| Compound | Symmetry | Case | Theory | Remark | Calculated band gap E_g [eV] |
|---|---|---|---|---|---|
| hexagonal Fe6BSi2 | P-62m | +3% biaxial strain in the (0001) plane | GGA-PBEsol | - | 0.00 |
| Sr3N2 | C2/m | +3% uniaxial strain along [100] | HSE | - | 1.37 |
| rhombohedral La2OSeF2 | R-3m | at 12 GPa | AM05 | - | 2.93 |
| MnRh7 | Fm-3m | - | PBEsol+DMFT | - | 0.00 |
| monoclinic AgAuCdO2 | C2/c | - | WC | doubtful: the gap is so narrow that the bands may be crossed or inverted | 0.06 |
| orthorhombic ordered Ga0.5In0.5P0.5As0.5 | P222_1 | - | PBEsol0 | - | 1.79 |
| trigonal Ti4TaCrB4 | P3m1 | - | HISS | - | 0.00 |
| cubic Fe5Al3 | Im-3m | - | r²SCAN | - | 0.00 |
| triclinic InGaAlSb3 | P1 | P1 order | HSE | - | 0.00 |
| InGeP | P3m1 | +1.5% biaxial strain in the (0001) plane, other dimensions held | B1WC | - | 0.61 |
| rhombohedral Ge2Bi2S2Te3 | R3m | +1.6% biaxial strain in the (0001) plane | r2SCAN+rVV10 | - | 0.67 |
| orthorhombic LaY2Zn6Al6 | Fmmm | - | r²SCAN | - | 0.00 |
| rhombohedral InGa4Al2Sb7 | R3m | -4.5% biaxial strain in the (0001) plane, other dimensions held | HSE | - | 0.83 |
| In3Al2P3Sb2 | Imm2 | +1% uniaxial strain along [100] | evGW0@r2SCAN | - | 1.19 |
| trigonal Ag7Ga2 | P-3m1 | +2% uniaxial strain along [0001] | TPSS | - | 0.00 |
| monoclinic ordered YLiSe0.75S0.25Te | Pm | - | r2SCAN+SOC | - | 2.10 |